Formula & Space group & System & Theory & Remark & Result \\
\hline
α-cristobalite SiO$_{2}$(101) surface with 4.9 OCH$_{3}$ groups per nm² & - & C atom (in CH3; bonded to 3 H, and to C of the surface) of reacted GaMe3 (split into C2H6Ga (on O) and C2H6 (with CH3 from the slab, with no bond to the surface)), coverage 0.61 per nm² & HSE06 ΔSCF on r²SCAN+rVV10 geometries & not checked against measurements; other products may be lower & core-level C 1s binding-energy shift (relative to C bonded to 3 H and Ga in gaseous GaMe3) -0.21 eV \\
Ru(0001) with a quarter monolayer of atomic oxygen adsorbed at hcp hollows in a (2×2) arrangement & - & C atom (bonded to H and 2 C, and to O of the surface) of intact adsorbed CpH, coverage 0.99 per nm² & PBEsol ΔSCF on r²SCAN+rVV10 geometries & not checked against measurements; a bond of the surface opens & core-level C 1s binding-energy shift (relative to C bonded to H and 2 C in gaseous CpH, 1.35 and 1.49 Å from its heavy neighbours, after adding the adsorbate-free surface's work function) 0.85 eV \\
bare W(110) & - & C atom (bonded to 2 H and 2 C; C-C 1.51 to 1.52 Å) of intact adsorbed BuSH, coverage 0.88 per nm² & PBEsol ΔSCF on r²SCAN+rVV10 geometries & not checked against measurements; at best metastable, as a reacted form is lower & core-level C 1s binding-energy shift (relative to C bonded to 2 H and 2 C in gaseous BuSH, 1.52 and 1.53 Å from its heavy neighbours, after adding the adsorbate-free surface's work function) -0.89 eV \\
clean m-HfO$_{2}$($\bar{1}$11) & - & C atom (in C3H5O2; bonded to 3 H and C) of reacted EtCOOH (split into C3H5O2 (on Hf) and H (on O)), coverage 0.76 per nm² & r²SCAN ΔSCF on r²SCAN+rVV10 geometries & not checked against measurements; other products may be lower & core-level C 1s binding-energy shift (relative to C bonded to 3 H and C in gaseous EtCOOH) -0.76 eV; initial-state part of the C 1s shift (relative to C bonded to 3 H and C in gaseous EtCOOH) 0.30 eV; final-state (screening) part of the C 1s shift (relative to C bonded to 3 H and C in gaseous EtCOOH) -1.06 eV \\
NH$_{2}$/H-terminated AlN(10$\bar{1}$0) (one NH$_{2}$ on each top-layer Al, one H on each top-layer N) & - & C atom (bonded to 3 H and N; one of 8 alike) of intact adsorbed Hf(NMe2)4, coverage 1.08 per nm² & PBEsol ΔSCF on r²SCAN+rVV10 geometries & not checked against measurements & core-level C 1s binding-energy shift (relative to C bonded to 3 H and N in gaseous Hf(NMe2)4, a mean over 8 such atoms) -1.47 eV \\
clean Cu(111) surface & - & C atom (bonded to 2 H, C and Ru) of intact adsorbed RuCpEt(CO)2, coverage 1.14 per nm² & r²SCAN ΔSCF on r²SCAN+rVV10 geometries & not checked against measurements & core-level C 1s binding-energy shift (relative to C bonded to 2 H, C and Ru in gaseous RuCpEt(CO)2, after adding the adsorbate-free surface's work function) -0.50 eV; initial-state part of the C 1s shift (relative to C bonded to 2 H, C and Ru in gaseous RuCpEt(CO)2, after adding the adsorbate-free surface's work function) 1.38 eV; final-state (screening) part of the C 1s shift (relative to C bonded to 2 H, C and Ru in gaseous RuCpEt(CO)2, after adding the adsorbate-free surface's work function) -1.88 eV \\
a-InGaZnO$_{4}$ (6.9 OH/nm²) & - & C atom (bonded to 3 H and N; one of 6 alike) of intact adsorbed Ga(NMe2)3, coverage 0.86 per nm² & PBEsol ΔSCF on r²SCAN+rVV10 geometries & not checked against measurements; one small patch, and a learned potential made the glass; the surface is metastable, as it has a lower form; a bond of the surface opens & core-level C 1s binding-energy shift (relative to C bonded to 3 H and N in gaseous Ga(NMe2)3) -0.40 eV \\
OH-terminated m-ZrO$_{2}$($\bar{1}$11) (4.5 bridging OH nm⁻²) & - & C atom (bonded to H and 2 C; one of 4 alike) of intact adsorbed benzotriazole, coverage 0.75 per nm² & HSE06 ΔSCF on r²SCAN+rVV10 geometries & not checked against measurements; at best metastable, as a reacted form is lower; a bond of the surface opens & core-level C 1s binding-energy shift (relative to C bonded to H and 2 C in gaseous benzotriazole, a mean over 4 such atoms) -0.57 eV \\
uncovered, distorted (100) face of TaN in its cubic phase & - & C atom (bonded to 2 H, C and S) of intact adsorbed BuSH, coverage 0.65 per nm² & RPBE ΔSCF on r²SCAN+rVV10 geometries & not checked against measurements; the thin slab distorts; the surface is metastable, as it has a lower form; the slab is probably too thin, so it may be 0.4 eV off & core-level C 1s binding-energy shift (relative to C bonded to 2 H, C and S in gaseous BuSH, after adding the adsorbate-free surface's work function) -1.90 eV \\
C & Fd-3m & Be on C's site next to Mg on C's site, charge -2, atom: C with 3 C at 1.51 to 1.55 Å, 1 Be at 1.61 Å and 1 Mg at 2.25 Å, 1.6 Å from the defect & r²SCAN ΔSCF & such values missed their lab check; one k-point can split like atoms by about 0.3 eV & core-level C 1s binding-energy shift (relative to the perfect crystal) -3.05 eV; initial-state part of the C 1s shift (relative to the perfect crystal) -3.12 eV; final-state (screening) part of the C 1s shift (relative to the perfect crystal) 0.07 eV \\
4H-SiC & P63mc & Mg on Si's site next to interstitial F, 4H polytype, charge -1, on the Si site with 4 C at 1.88 to 1.89 Å, atom: C with 1 F at 1.44 Å and 3 Si at 1.87 to 1.88 Å, 1.4 Å from the defect & r²SCAN ΔSCF & such values missed their lab check & core-level C 1s binding-energy shift (relative to the same site in the perfect crystal) 1.68 eV; core-level C 1s binding-energy shift (relative to the mean over C's sites in the perfect crystal) 1.71 eV; initial-state part of the C 1s shift (relative to the same site in the perfect crystal) 1.37 eV; final-state (screening) part of the C 1s shift (relative to the same site in the perfect crystal) 0.31 eV \\
bare C54-phase TiSi$_{2}$(001) & - & C atom (in C2H6ClSi; bonded to 3 H and Si; one of 2 alike) of reacted SiMe2Cl2 (split into C2H6ClSi (on Si and Ti) and Cl (on Ti)), coverage 0.64 per nm² & PBEsol ΔSCF on r²SCAN+rVV10 geometries & not checked against measurements; the thin slab distorts; the surface is metastable, as it has a lower form; other products may be lower & core-level C 1s binding-energy shift (relative to C bonded to 3 H and Si in gaseous SiMe2Cl2, after adding the adsorbate-free surface's work function) -2.10 eV \\
bare Al(111) & - & C atom (in C12H10Co2O6; bonded to C, O and Co, and to Al of the surface; one of 2 alike) of reacted dicobalt hexacarbonyl tert-butylacetylene (rearranged), coverage 0.91 per nm² & r²SCAN ΔSCF on r²SCAN+rVV10 geometries & not checked against measurements; other products may be lower & core-level C 1s binding-energy shift (relative to C bonded to O and Co in gaseous CCTBA, a mean over 6 such atoms, after adding the adsorbate-free surface's work function) -4.20 eV; initial-state part of the C 1s shift (relative to C bonded to O and Co in gaseous CCTBA, a mean over 6 such atoms, after adding the adsorbate-free surface's work function) -1.43 eV; final-state (screening) part of the C 1s shift (relative to C bonded to O and Co in gaseous CCTBA, a mean over 6 such atoms, after adding the adsorbate-free surface's work function) -2.77 eV \\
(0001)-oriented α-Al$_{2}$O$_{3}$ with its surface hydroxylated to 15.3 bridging OH per nm² & - & C atom (in C4H10AlO4; bonded to H, O and 2 C) of the adsorbed product of the step O-AlMe(OiPr)* + O3 → O-Al(OiPr)(OOOMe)* (earlier: AlMe2(OiPr) monomer binds at O-H and loses Me as CH4), coverage 0.73 per nm² & PBEsol ΔSCF on r²SCAN+rVV10 geometries & not checked against measurements; the product may have lower forms & core-level C 1s binding-energy shift (relative to C bonded to H, O and 2 C in gaseous AlMe2(OiPr)) -1.71 eV \\
fluorinated wurtzite ZnO(10$\bar{1}$0) slab, 11.9 F per nm² & - & C atom (bonded to 3 H and N; one of 2 alike) of intact adsorbed SiMe3(NMe2), coverage 0.75 per nm² & HSE06 ΔSCF on r²SCAN+rVV10 geometries & not checked against measurements; the surface is metastable, as it has a lower form; a bond of the surface opens & core-level C 1s binding-energy shift (relative to C bonded to 3 H and N in gaseous SiMe3(NMe2)) 1.19 eV \\
clean Mo(110) surface & - & C atom (bonded to O and 2 C, and to Mo of the surface; one of 2 alike) of intact adsorbed 2,2,6,6-tetramethyl-3,5-heptanedione (enol), coverage 0.65 per nm² & RPBE ΔSCF on r²SCAN+rVV10 geometries & not checked against measurements & core-level C 1s binding-energy shift (relative to C bonded to O and 2 C in gaseous Hthd, a mean over 2 such atoms, after adding the adsorbate-free surface's work function) -2.42 eV \\